Computed values

| crystal | symmetry | case | theory | result |
|---|---|---|---|---|
| YAlN2 | P3m1 | - | DD-RSH-CAM | computed electronic band gap 3.11 eV |
| SnSiC | P-3m1 | using the GeSiC cell parameters | HSE06 | computed electronic band gap 0.00 eV |
| RbK3Cu4O4 | Imm2 | - | PBEsol | transverse acoustic velocity vT in polycrystalline form 1.494 km/s; θD^el 180.2 K |
| ordered MgS0.2Se0.8 | Immm | - | PET-OMat-S (machine-learned potential) | Hill shear modulus 42.15 GPa; polycrystalline Young's modulus (Hill) 103.5 GPa; polycrystalline Poisson's ratio ν (Hill average) 0.228; vL (polycrystal) 5.575 km/s; transverse acoustic velocity vT in polycrystalline form 3.311 km/s; θD^el 400.3 K |